Compound & Symmetry & Theory & Formation energy from the elements [eV per atom] \\
\hline
Gd3NiPdAgIn3 & P-6 & r²SCAN & -0.62 \\
LuMn2 & Cmcm & r²SCAN & -0.11 \\